- CaGaSiH (space group P3m1, no. 156), fixed CaGaGeH cell: GGA-PBE lowest optical phonon at the zone centre (negative if imaginary) 134.7 cm⁻¹
- B2CS (space group R3m), at 3 GPa: GGA-PBEsol lowest optical phonon at the zone centre (negative if imaginary) 279.9 cm⁻¹
- Pt3Zn3Sn2 (space group Pmm2, no. 25): PET-MAD-S 1.6 (machine-learned potential) lowest optical phonon at the zone centre (negative if imaginary) 32.89 cm⁻¹
- ordered PbS0.25Se0.75 (space group P4/mmm, no. 123): PET-OMat-S (machine-learned potential) lowest optical phonon at the zone centre (negative if imaginary) -42.21 cm⁻¹